Calculated properties

Formula	Case	Method	Remark	Result
amorphous SiO2 with 4.1 OH per 100 Å² of surface	reaction O-H* + AlMe2(OiPr) → O-AlMe(OiPr)* + CH4 (AlMe2(OiPr) = isopropoxodimethylaluminium) at a full inhibitor layer of acetic acid (bound by AcOH + OH* → C2H3O2* + H2O; 3.4 per nm²), 1.45 nm² slab cell, gas phase at 10 Pa	transition-state theory on r2SCAN+rVV10	not checked against measurements; an unconfirmed saddle; one patch of a glass that a learned potential made; the separated products may be too high; the slab has a lower form; with estimated vibrations	log10 of the net rate per site in s⁻¹, ignoring competing reactions (150 °C) 0.5; log10 of the net rate per site in s⁻¹, ignoring competing reactions (250 °C) 0.2; log10 of the net rate per site in s⁻¹, ignoring competing reactions (350 °C) -0.2
a-Si3N4 with 4.3 NH2/nm² and 4.3 NH/nm²	reaction N-H* + SiH3(NSi2H6) → N-SiH3* + disilazane, 1.16 nm² slab cell, gas phase at 10 Pa	transition-state theory on r2SCAN+rVV10	this method missed its lab check on sticking probabilities; its edge-sharing tetrahedra may be unusually reactive; one patch of a glass that a learned potential made; the slab has a lower form; with estimated vibrations	log10 of the net rate per site in s⁻¹, ignoring competing reactions (150 °C) -5.3; log10 of the net rate per site in s⁻¹, ignoring competing reactions (250 °C) -4.5; log10 of the net rate per site in s⁻¹, ignoring competing reactions (350 °C) -4.0; log10 of the net rate per site in s⁻¹, ignoring competing reactions (450 °C) -3.6